Calculated properties

Formula	System	Method	Remark	CBM depth below vacuum [eV]
SnS2	atomically thin sheet, biaxially strained in plane by +4%	PBE+D3	-	5.38
ordered MoS0.5Se1.5	atomically thin sheet, uniaxial Δa/a_0 = +3%, with a the shortest lattice vector	vdW-DF-cx	doubtful	3.97
BiGaS3	atomically thin sheet	HSE06@PBE	-	3.95
Nb2HfMoS4Se4	atomically thin sheet	GGA-PBE	doubtful	5.61
Ti2Sn2TeS3Se4	atomically thin sheet, in the unit cell of Hf2Sn2TeS3Se4	GGA-PBE	doubtful	5.62
GeSe	atomically thin sheet, biaxially strained in plane by +0.75%	r2SCAN+rVV10	-	4.29
SnSSe	sheet	LDA	doubtful	5.58
LiSbBr4	sheet	HSE	-	4.33
MnBi2S4	atomically thin sheet	RPBE	-	4.75
PbSiCS	atomically thin sheet	GGA-PBEsol	doubtful	3.90
HfSnS4	atomically thin sheet, in the unit cell of TiSnS4	GGA-PBEsol	-	6.28
GeSb2Se2Te2	sheet	GGA-PBE	doubtful	5.40
ordered Ge0.5Sn0.5S2	atomically thin sheet	HSE06+D3(BJ)	-	5.21
SnTe	atomically thin sheet	LDA	-	3.63
MoS2	sheet	HSE06@PBE	-	3.71
ordered Mo0.5W0.5Te2	atomically thin sheet, biaxially strained in plane by -1.5%	GGA-PBE	-	3.52
ordered W0.5Mo0.5S2	atomically thin sheet	GGA-PBEsol	-	4.17
In2Te3	atomically thin sheet	GGA-PBEsol	-	4.21
HfSe2	atomically thin sheet	GGA-PBEsol	-	5.03
ordered InTe0.5Se0.5	atomically thin sheet, uniaxial strain of -2% in the sheet plane, transverse to the shortest primitive vector	r²SCAN	doubtful	4.01
GaSe	atomically thin sheet	GGA-PBEsol	-	3.74
BiSbS3	atomically thin sheet	HSE	doubtful	5.22
GeP	atomically thin sheet, biaxially strained in plane by +2.25%	WC	-	4.13
TiS2	atomically thin sheet	TPSS	-	5.73